Calculated properties

the reaction Ru(CH2CHCH2)2(cod)* → Ru(cyclo[CCH2CH2CHCHCH2CH2CH])(CH2CHCH2)2* + H* on Ru(0001) precovered with 1.9 CH2CHCH2 per nm² (1.59 nm² cell, cod: 1,5-cyclooctadiene) was studied in r2SCAN+rVV10//rev-vdW-DF2 (remark: the same calculation in rev-vdW-DF2 missed its lab check on clean surfaces' barriers; the barrier may be too high, as the path starts above the reactants' lowest state), where its activation barrier relative to the adsorbed reactant equals 1.25 eV and its ΔE_a,app (covered − clean), with gas-phase reference states equals 0.86 eV. Within r2SCAN+rVV10//rev-vdW-DF2, the reaction Rh(CH2CHCH2)(CO)2* → Rh(CO)2* + CH2CHCH2* on Rh(111) precovered with 7.9 CO per nm² (1.01 nm² cell) (remark: the same calculation in rev-vdW-DF2 missed its lab check on clean surfaces' barriers; the barrier may be too high, as the path starts above the reactants' lowest state; the energy of spin polarization is rev-vdW-DF2's; the layer rearranges into a higher form than its reference, and a lower one may exist; a lower path may have been missed; the slab's lower magnetic state isn't used) is found to have an activation barrier relative to the adsorbed reactant of 2.62 eV and a transition-state energy referenced to the vapour-phase reactant of -0.21 eV.